{"formula": "(11-20)-oriented Pb4SnSe5 surface", "sg": "R-3m, no. 166", "case": "6.6-Å-thick slab", "xc": "PBE", "average nearest-neighbor distance [angstrom]": 2.821, "film thickness (nucleus to nucleus) [angstrom]": 4.410, "closest atom–atom distance [angstrom]": 2.687}
{"formula": "(110)-oriented LiGaO2 surface", "sg": "P4/mmm, no. 123", "case": "8.5-Å-thick slab", "xc": "PBE", "average nearest-neighbor distance [angstrom]": 1.972, "film thickness (nucleus to nucleus) [angstrom]": 8.449, "closest atom–atom distance [angstrom]": 1.923}
{"formula": "MoAl12", "sg": "Im-3", "case": "(001) surface, 3.8 Å film", "xc": "PBEsol", "average nearest-neighbor distance [angstrom]": 2.670, "film thickness (nucleus to nucleus) [angstrom]": 2.735, "closest atom–atom distance [angstrom]": 2.651}
{"formula": "Ge2Sb4S3Te5", "sg": "Pm, no. 6", "case": "freestanding sheet, 1-layer", "xc": "rev-vdW-DF2", "average nearest-neighbor distance [angstrom]": 2.771, "thickness between the outermost atoms [angstrom]": 11.57, "a-axis length [angstrom]": 4.096, "b-axis length [angstrom]": 6.937}
{"formula": "(010)-oriented VCoCu surface", "sg": "Imm2, no. 44", "case": "14.0-Å-thick slab", "xc": "PBEsol", "average nearest-neighbor distance [angstrom]": 2.439, "film thickness (nucleus to nucleus) [angstrom]": 12.45, "closest atom–atom distance [angstrom]": 2.354}
{"formula": "(11-20)-oriented delta1-MoN surface", "case": "7.1-Å-thick slab", "xc": "r²SCAN", "average nearest-neighbor distance [angstrom]": 2.116, "film thickness (nucleus to nucleus) [angstrom]": 5.589, "closest atom–atom distance [angstrom]": 2.069}
{"formula": "(110)-oriented CeCuBi surface", "sg": "F-43m, no. 216", "case": "4.8-Å-thick slab", "xc": "PBE", "remark": "doubtful", "average nearest-neighbor distance [angstrom]": 2.872, "closest atom–atom distance [angstrom]": 2.866}
{"formula": "CuFeCl4", "sg": "C2/m, no. 12", "case": "freestanding sheet, 2L", "xc": "rev-vdW-DF2", "average nearest-neighbor distance [angstrom]": 2.393, "thickness between the outermost atoms [angstrom]": 8.693, "avg. interlayer spacing [angstrom]": 5.795}
{"formula": "In4TeSe2S", "sg": "Cm, no. 8", "case": "freestanding sheet, 1-layer", "xc": "r²SCAN+D3(BJ)", "average nearest-neighbor distance [angstrom]": 2.629, "thickness between the outermost atoms [angstrom]": 5.561, "a-axis length [angstrom]": 4.058, "b-axis length [angstrom]": 6.999}
{"formula": "(100)-oriented In5P4Sb surface", "sg": "I-4m2, no. 119", "case": "4.3-Å-thick slab", "xc": "PBEsol", "average nearest-neighbor distance [angstrom]": 2.513, "film thickness (nucleus to nucleus) [angstrom]": 4.149, "closest atom–atom distance [angstrom]": 2.476}
{"formula": "Ag2InSn", "case": "film with its surfaces parallel to the (010) planes, ~10 Å thick, indexed on the ordered crystal's axes, outermost In replaced by Al", "xc": "PBEsol", "average nearest-neighbor distance [angstrom]": 2.768, "thickness between the outermost atoms [angstrom]": 7.300, "shortest interatomic distance between a substituted site and the remainder of the film [angstrom]": 2.613}
{"formula": "PdNb2Se5S", "case": "sheet", "xc": "PBE", "average nearest-neighbor distance [angstrom]": 2.517, "thickness between the outermost atoms [angstrom]": 3.930, "a-axis length [angstrom]": 3.371, "b-axis length [angstrom]": 18.83, "average distance between S and its 3 nearest neighbours [angstrom]": 2.538, "average distance between Se and its 3 nearest neighbours [angstrom]": 2.599}
{"formula": "(11-20)-oriented HfWVC3 surface", "sg": "P3m1, no. 156", "case": "4.7-Å-thick slab", "xc": "PBE", "average nearest-neighbor distance [angstrom]": 2.083, "film thickness (nucleus to nucleus) [angstrom]": 3.224, "closest atom–atom distance [angstrom]": 1.986}
{"formula": "(10-10)-oriented LuS surface", "sg": "P63/mmc, no. 194", "case": "18.8-Å-thick slab", "xc": "PBEsol", "average nearest-neighbor distance [angstrom]": 2.664, "film thickness (nucleus to nucleus) [angstrom]": 17.61, "closest atom–atom distance [angstrom]": 2.624}
{"formula": "(10-10)-oriented NiCdSn2 surface", "sg": "P-3m1, no. 164", "case": "7.3-Å-thick slab", "xc": "PBEsol", "average nearest-neighbor distance [angstrom]": 2.571, "film thickness (nucleus to nucleus) [angstrom]": 5.856, "closest atom–atom distance [angstrom]": 2.513}
{"formula": "(10-10)-oriented CoNi surface", "sg": "R-3m, no. 166", "case": "4.9-Å-thick slab", "xc": "PBEsol", "average nearest-neighbor distance [angstrom]": 2.373, "film thickness (nucleus to nucleus) [angstrom]": 4.062, "closest atom–atom distance [angstrom]": 2.348}